{"formula": "rhombohedral Bi5Sb3", "sg": "R3m, #160", "case": "As replacing Sb, 1 in 12", "xc": "PET-OMAD-S (machine-learned potential)", "energy of substitution [eV]": 0.08}
{"formula": "rhombohedral InGaPAs", "sg": "R3m, #160", "xc": "DFT-LDA", "formation energy per atom [eV atom⁻¹]": -0.23}
{"formula": "rhombohedral CsLaS2", "sg": "R-3m, #166", "case": "neutral La vacancy, under +2% of biaxial strain in the (0001) plane (on the ordered crystal's own axes), 28-atom cell, from the pure elements", "xc": "DFT (PBEsol)", "defect formation enthalpy ΔHf [eV]": 9.99}
{"formula": "AgTaS3", "sg": "Cmcm", "case": "P substituting for S (4-fold site), 16.7% P", "xc": "DFT (PBE)", "remark": "doubtful", "D(E) averaged from about 0.4 eV below to about 0.4 eV above EF [states/eV per atom]": 0.251}
{"formula": "monoclinic TaNb3S8", "sg": "P2/m, #10", "case": "neutral S vacancy (site 1 of 4), 24-atom cell, from the pure elements", "xc": "PET-OMAD-S (machine-learned potential)", "remark": "doubtful: it includes the strain energy of another functional's geometry", "defect formation enthalpy ΔHf [eV]": 2.48}
{"formula": "TiSi", "sg": "Cmmm", "case": "(100) surface, 9.0 Å film", "xc": "DFT-LDA", "remark": "doubtful: it includes the strain energy of another functional's geometry", "γ_surf [J/m^2]": 1.94}
{"formula": "(100) orthorhombic In2AsSb surface", "sg": "Pmn21, #31", "case": "4.5 Å film", "xc": "PBE+D3(BJ)", "CBM depth below vacuum [eV]": 3.65}
{"formula": "monoclinic Hf5ZrC6", "sg": "C2/m, #12", "case": "neutral Hf vacancy (site 1 of 3), 24-atom cell", "xc": "DFT (PBEsol)", "D(E) averaged from about 0.4 eV below to about 0.4 eV above EF [states/eV per atom]": 0.328}
{"formula": "HfZrSe2Te2", "sg": "P2/m", "xc": "r²SCAN+D3(BJ)-ATM+SOC", "D(E) averaged from about 0.2 eV below to about 0.2 eV above EF [states/eV per atom]": 0.153}
{"formula": "(100) anatase-type tin dioxide surface", "sg": "I41/amd, #141", "case": "4.0 Å film", "xc": "SevenNet-0+D3(BJ) (machine-learned potential)", "γ_surf [J/m^2]": 0.96}
{"formula": "trigonal Ba2SrTi3O9", "sg": "P3m1, #156", "xc": "DFT (PBE)", "harmonic mean of the directional hole effective masses [m_e]": 1.414, "formation energy referenced to the R3m phases of BaTiO3 and SrTiO3 [meV per atom]": 5.927}
{"formula": "(110) tetragonal MgCdTe2 surface", "sg": "I-42d, #122", "case": "4.6 Å film", "xc": "DFT (PBEsol)", "average nearest-neighbor distance [Å]": 2.730, "distance between the top and bottom atomic planes of the slab [Å]": 2.809, "separation of the closest pair of atoms [Å]": 2.721}